hafnium oxide in Pca21, Ta–Si defect pair (Ta_Hf–Si_Hf), charge +1, C1 symmetry, local vibrational mode: the 2nd highest of 3, mainly a stretch of O-Si
functional: HSE06 at r²SCAN's lattice
remark: its lab check passed, but had no case like this; the structure may be metastable in r2SCAN
harmonic vibrational frequency: 889 cm^-1